Computed values

Formula & Symmetry & System & Functional & Remark & Result \\
\hline
bare monoclinic HfO2(001) & - & W atom (bonded to 6 F, and to O of the surface) of intact adsorbed WF6, coverage 0.95 per nm² & r2SCAN+rVV10 & the surface is metastable, as it has a lower form; at best metastable, as a reacted form is lower; a bond of the surface opens & length of the shortest tungsten–fluorine bond 1.82 Å; longest W-F bond distance 2.15 Å; W–O bond length to the surface 1.72 Å; z − z(top heavy atom of the adsorbate-free surface) 1.4 Å \\
amorphous In-Ga-O with In:Ga = 1:1 & - & In atom (bonded to 5 O; 3.53 Å from the defect) at an O vacancy holding two H (charge +2; as one H on metal and a hydroxyl; the missing O was bonded to 3 Ga; nearest metals Ga at 1.9 Å, Ga at 2.0 Å, Ga at 2.4 Å, In at 3.3 Å and Ga at 3.3 Å) & HSE06 on r2SCAN geometries & such values missed their lab check, which had only other elements; a learned potential made the glass; the sign means little, as η is near 1 & ¹¹⁵In NQCC (C_Q) -248 MHz \\
oxygen vacancy near the a-La2O3/a-SiO2 interface & - & 0.3 Å into the amorphous SiO2 from interface 1, total charge 0, reaction: the O vacancy + H2 → 2 H on its cations & RPBE & one path at one site in one model; the H2 is bound to the site; not checked against measurements & reverse energy barrier 0.76 eV \\
near-interface V_Al, Si3N4 on the polar faces of Al0.25Ga0.75N & - & 1.4-Å depth in Al0.25Ga0.75N relative to interface 2, (000-1) (N-polar) Al0.25Ga0.75N face adjoining Si3N4, bonded to 4 N atoms & HSE06 & one site in one model; includes a wider rearrangement of the stack; this method missed its lab check; includes rebonding & configuration-coordinate difference ΔQ between the +3 and +1 charge states 15.6 amu^½ Å \\
reaction Si3H8* → SiH3SiH2SiH2* + H* on Si-terminated CoSi2(111) precovered with 1.3 iPr-amd per nm² & - & 1.49 nm² cell, iPr-amd: N,N'-diisopropylacetamidinate & rev-vdW-DF2 & this method missed its lab check on clean surfaces' barriers & Ea from the adsorbed reactant 0.57 eV; transition-state energy relative to the separately adsorbed products 1.53 eV; transition-state energy referenced to the vapor-phase reactant 0.17 eV \\
clean In0.5Ga0.5As(110) & - & surface Ga atom (bonded to 2 As, and to 2 F of the adsorbate; 0.2 Å below the adsorbate-free surface's top heavy atom) beside reacted ClF3 (split into Cl (on As and In), F (on Ga), F (on In) and F (on Ga and In)), coverage 0.69 × 10¹⁴ cm⁻² & PBEsol ΔSCF on r2SCAN+rVV10 geometries & its lab check passed, but had no case like this; the alloy is an ordered stand-in; other products may be lower & EB(Ga 2p3/2) − EB(substrate Ga 2p3/2) 0.00 eV \\
amorphous In-Zn-O with In:Zn = 1:3 & - & In atom (with a share of the trapped electrons; neighbours O at 2.12, 2.23, 2.26, 2.26 and 2.45 Å; nearest metal In at 3.04 Å; 2.0 Å from the defect) at an O vacancy (charge 0; the missing O was bonded to 2 In and 2 Zn; nearest metals In at 1.5 Å, In at 2.0 Å, Zn at 2.5 Å, Zn at 2.9 Å and Zn at 3.0 Å) & r2SCAN & not checked against measurements; a learned potential made the glass; includes a lasting rearrangement of the glass; with the core hole its sign may differ & In 1s binding energy shift in the initial-state approximation, relative to the In mean in the pristine film 0.31 eV; In 1s binding energy shift in the initial-state approximation, relative to the same atom without the defect 0.21 eV \\
gaseous InMe2(NH3) & - & name: amminedimethylindium & binary-encounter-Bethe (BEB) theory on Hartree-Fock orbitals with an ωB97M-V threshold & this method missed its lab check & total electron-impact ionization cross section at the peak 14.1 Å² \\
amorphous indium gallium zinc oxide with an atomic ratio of In:Ga:Zn = 4:1:1 & - & In atom (bonded to 6 O; 3.99 Å from the defect) at an O vacancy holding one H (charge -1; as H on metal; the missing O was bonded to 1 In and 2 Ga; nearest metals Ga at 1.6 Å, In at 1.7 Å, Ga at 2.1 Å, In at 3.5 Å and In at 3.6 Å) & LAK on r2SCAN geometries & such values missed their lab check, which had only other elements; a learned potential made the glass; it may ionize in a larger cell; metals trap two of the electrons, and in HSE06 such forms are almost never as stable as charge +1; the sign means little, as η is near 1 & ¹¹⁵In NQCC (C_Q) -204 MHz \\
amorphous In-Zn-O with In:Zn = 5:1 & - & O atom (of a hydroxyl; neighbours In at 2.18 Å (which has 6 O), In at 2.19 Å (5 O), In at 2.32 Å (6 O); H at 0.983 Å; 0.98 Å from the defect) at interstitial H (charge +1; as a hydroxyl; nearest metals Zn at 2.3 Å, In at 2.4 Å, In at 2.4 Å, In at 2.6 Å and In at 3.7 Å), 1 eV broadening applied, energy calibrant: measured ZnO peak & r2SCAN with a full core hole & such values missed their lab check; a learned potential made the glass & oxygen K-edge photoabsorption onset (defined by σ reaching 0.25 Mb) 533.14 eV; spectral centroid Ec of the oxygen K-edge absorption in the range 528 to 548 eV 539.45 eV; O K-edge XAS peak position (1st of 2 peaks) 535.8 eV; energy position of oxygen K-edge XANES peak 2 of 2 540.4 eV \\
CuCl(s) & F-43m & etch reaction CuCl(s) + CH4(g) → Cu(CH3)(g) + HCl(g) & HSE06-D3(BJ)//r2SCAN+rVV10 & only r2SCAN+rVV10 has a lab check's verdict & overall reaction energy, normalised to the number of atoms removed 4.07 eV \\
GaP & F-43m & knocked-on phosphorus atom, 14.3 eV transferred to an atom coordinated to 4 Ga, single event, 144 atoms per cell, 0 K, initial momentum along [0.75 0.4 1], 54° off the direction to a bonded atom, P lying 3.6 Å downrange at a lateral offset of 1.3 Å & r2SCAN molecular dynamics & - & PKA displacement at t = 434.44 fs 2.34 Å; PKA displacement at t = 653.79 fs 1.22 Å \\
a-InGaZnO4 terminated by OH at an areal density of 6.9 nm⁻² & - & band of the bend of OH bonded to Ga and In (the highest in wavenumber of 3 such; one mode per cell) at the reacting site after the step O-H* + AlMe3 → O-AlMe2* + CH4, 1.2 nm² surface cell & r2SCAN+rVV10 & not checked against measurements; one small patch, and a learned potential made the glass; the product may have lower forms & IR intensity per cell with the field normal to the surface 6.1 km/mol \\
(21-31) twin in hcp Ru with Mg atoms at the boundary & - & on Ru sites, solute coverage 3.21 atoms/nm² & LAK + Landauer transport & the same calculation in r2SCAN missed its lab check on pure metals' clean boundaries; the solute changed the boundary's structure; may not be converged & ΔRA relative to the clean boundary 0.209 fΩ m²; specific resistance (resistance × area) 0.988 fΩ m²; mean reflection coefficient for electrons 60.0 %; Landauer–Büttiker conductance per unit area 0.6075 ×10¹⁵ S/m² \\
homogeneous gas reaction RuOF4 + GeH3 → RuOF3 + GeH3F (abstraction route) & - & - & ωB97X-D3(BJ) & - & ΔS_rxn at 298 K and 1 bar 35.2 J/(mol K); ZPE contribution to the enthalpy of reaction 2.7 kJ/mol \\
amorphous indium gallium zinc oxide with an atomic ratio of In:Ga:Zn = 1:4:1 & - & In atom (neighbours O at 2.04, 2.06, 2.17, 2.22 and 2.57 Å; nearest metal Ga at 3.23 Å; 4.25 Å from the defect) at an O vacancy holding one H (charge 0; as H on metal; the missing O was bonded to 1 In, 1 Ga and 1 Zn; nearest metals In at 1.9 Å, Ga at 1.9 Å, Zn at 2.3 Å, Ga at 3.5 Å and Ga at 3.7 Å) & r2SCAN & a learned potential made the glass; it may ionize in a larger cell; this form is never the stable one in HSE06 & s-orbital spin population in the atom's PAW sphere 0.029 electrons; p-orbital spin population in the atom's PAW sphere 0.003 electrons; local d spin magnetization in the PAW sphere 0.000 electrons \\
HfZrO4 & Pc & complex of a N-for-O substitution and a Sc-for-Hf substitution, polar orthorhombic phase, Hf and Zr in alternate (001) planes, charge +3, spin 1/2, on the O site with 2 Hf and 1 Zr at a mean 2.11 Å, about C1 symmetry, nucleus: Zr with 7 O at 2.09 to 2.31 Å, 3.06 Å from the atom with the most spin & r2SCAN on HSE06 geometries & the isotropic part lacks core polarization; in a test radical the isotropic part was over 25% off the all-electron value & ⁹¹Zr anisotropic hyperfine coupling constant b (A∥ = a + 2b) -3.55 MHz \\
OsSi & Pm-3m & freestanding (110) thin film (t = 1.87 nm), at 300 K, for charge transport in the [001] direction in a slab of 9 atomic planes & r2SCAN & not checked against measurements & ballistic-limit G/W 14.4 G₀/nm; Sharvin conductance per unit cross section GSh/A 0.598 ×10¹⁵ S/m²; conductance per unit cross section relative to bulk in the ballistic limit 1.38; σ/σ_bulk (same constant τ) 0.899 \\
InAs & F-43m & mode I cleavage on (111), fracture surfaces ending in In and As layers respectively, originally 2.65 Å apart & r2SCAN & may depend on the slab's thickness & decohesion energy for complete rigid separation 2.183 J m-2 \\
α-cristobalite SiO2(101) slab bearing 4.9 single silanols (≡Si-OH) per square nanometer of surface & - & band of the Si-O stretch of OH bonded to Hf and Si (one mode per cell) at the reacting site before the step O-HfCl3* + NH3 → O-HfCl2(NH2)* + HCl (earlier: HfCl4 binds at O-H and loses Cl as HCl), 1.6 nm² surface cell & PBEsol & - & mean bond length ⟨r⟩ of the stretching bonds 1.685 Å \\
atomic-Cl-covered Al/Cu-terminated η2-CuAl(001) surface (axes b < c < a) & - & supercell area of 1.23 nm² & r2SCAN+rVV10//rev-vdW-DF2 & not checked against measurements; the surface itself rearranges & mean formation energy per adsorbate at 8.1 per nm², against Cl2(g) -2.41 eV; mean formation energy per adsorbate at 9.7 per nm², against Cl2(g) -2.27 eV \\
OH/H-terminated Si(100)-(2×1) (one of each per dimer, all OH on the same side of the dimer row) & - & band of the antisymmetric Hf-Cl stretch of Cl bonded to Hf (one mode per cell) at the reacting site after the step O-H* + O-HfCl3* → (O)2HfCl2* + HCl (earlier: HfCl4 binds at O-H and loses Cl as HCl), 1.2 nm² surface cell & r2SCAN+rVV10 & the product may have lower forms & mean bond length ⟨r⟩ of the stretching bonds 2.331 Å; axial component of the bond's Cartesian interatomic force constant 15.1 eV/Å² \\
a single Mn adatom at an A step (with a square microfacet) of Hf(0001) & - & - & transition-state theory on RPBE with PBEsol's prefactor & the same calculation in r2SCAN+rVV10 missed its lab check on barriers; functionals disagree on its spin; the slab's magnetism may be an artefact; the prefactor is assumed, and may be tenfold off & push-out rate per path for descending the step at 25 °C 0.0034 s⁻¹; push-out rate per path for descending the step at 100 °C 3.0 s⁻¹; push-out rate per path for descending the step at 250 °C 6900 s⁻¹; push-out rate per path for descending the step at 400 °C 510000 s⁻¹ \\
Pb2ZrTiO6 & R3m & Co interstitial defect & HSE06 & - & nearest-neighbour Co–O distance, charge state +5 1.79 Å; nearest-neighbour Co–O distance, charge state +3 1.85 Å; nearest-neighbour Co–O distance, charge state +2 2.00 Å; nearest-neighbour Co–O distance, charge state +1 2.08 Å; nearest-neighbour Co–O distance, charge state 0 2.09 Å; nearest-neighbour Co–O distance, charge state -1 2.11 Å \\
amorphous indium gallium zinc oxide with an atomic ratio of In:Ga:Zn = 5:1:6 & - & O atom (bonded to 1 In and 3 Zn; 2.78 Å from the defect) at an O vacancy with one H 2.0 Å away (charge -1; as H on metal; the missing O was bonded to 1 In, 1 Ga and 1 Zn; the metals nearest to the vacant site are Zn at 1.6 Å, Ga at 1.7 Å, In at 2.3 Å, Zn at 3.4 Å and In at 3.4 Å) & LAK on r2SCAN geometries & such values missed their lab check; a learned potential made the glass; it may ionize in a larger cell; metals trap two of the electrons, and in HSE06 such forms are almost never as stable as charge +1 & ¹⁷O quadrupolar coupling constant C_Q 1.88 MHz \\
W2C & P-31m & O bound to the W vacancy, oxygen with 3 W and 1 C in its coordination shell & r2SCAN & - & shortest O-W interatomic distance 2.00 Å; shortest O-C interatomic distance 2.31 Å; off-centre distance of oxygen from the closest ideal tungsten site (vacated) 1.45 Å \\
amorphous In2O3 & - & O atom (bonded to 3 In at 2.06 to 2.16 Å), defect-free, quenched sample 5 & HSE06 on r2SCAN geometries & such values missed their lab check; a learned potential made the glass & ¹⁷O quadrupolar coupling constant C_Q 4.94 MHz \\
CH3 adsorbed on Si-terminated PtSi(011) (axes b < a < c) carrying 15.8 preadsorbed Si per nm² & - & supercell area of 1.58 nm² & rev-vdW-DF2 & the surface itself rearranges; the layer rearranges into a lower form than its reference; the search may have missed a lower arrangement of the layer & smallest bond length between C of the adsorbate and Si of the surface 1.89 Å; intra-adsorbate C–H bond length 1.10 Å \\
Co at the Σ3 (111)[1-10] symmetric tilt grain boundary (coherent twin) in fcc Ir & - & substituting for Ir, 1.3 solute atoms per nm² & LDA + Landauer transport & the same calculation in r2SCAN missed its lab check on pure metals' clean boundaries; the functionals differ widely on the added resistance; what a magnetic solute adds depends strongly on the functional; may not be converged & ΔRA relative to the clean boundary 0.0305 fΩ m²; specific resistance (resistance × area) 0.127 fΩ m²; mean reflection coefficient for electrons 19.6 %; Landauer–Büttiker conductance per unit area 1.546 ×10¹⁵ S/m² \\
amorphous indium gallium zinc oxide with an atomic ratio of In:Ga:Zn = 2:3:1 & - & O atom (bonded to 2 In, 1 Ga and 1 Zn; 3.67 Å from the defect) at interstitial H (charge +1; as a hydroxyl; nearest metals Ga at 2.4 Å, Ga at 2.6 Å, In at 2.7 Å, Ga at 2.8 Å and Ga at 3.0 Å) & LAK on r2SCAN geometries & such values missed their lab check; a learned potential made the glass & ¹⁷O quadrupolar coupling constant C_Q -1.82 MHz \\
reaction Mo(CH2CHCH2)Cp(CO)2* → Mo(CH2CHCH)Cp(CO)2* + H* on Mo(110) precovered with 11.4 O per nm² & - & supercell area of 1.75 nm² & harmonic transition-state theory on rev-vdW-DF2 & this method missed its lab check on clean surfaces' barriers; the layer rearranges into a higher form than its reference, and a lower one may exist; the layer has a lower arrangement that the search missed; may be too fast, as any rise to the separated fragments isn't counted & log10 k_fwd (s⁻¹) at 200 °C 9.2; log10 k_fwd (s⁻¹) at 300 °C 9.8; log10 k_fwd (s⁻¹) at 400 °C 10.3 \\
cleavage of Si3H8* into SiH3SiHSiH3* + H* on a TaSi2(10-12) slab terminated by Si and pre-covered by 7.9 CH3 per nm² & - & supercell area of 1.53 nm² & harmonic transition-state theory on RPBE//rev-vdW-DF2 & the surface itself rearranges; the layer rearranges into a higher form than its reference, and a lower one may exist; an adsorbed state may be short-lived; the layer has a lower arrangement that the search missed; the saddle has no imaginary mode on a rigid slab; counts from the reactant's rearranged layer; the top may be too high, as its layer is in a higher form than the reactant's; the saddle is mainly another motion than the bond's breaking; further bonds break past the saddle & log10 of the reverse rate coefficient in s⁻¹ per surface site at 300 °C, for unit coverages of the reacting species -6.7 \\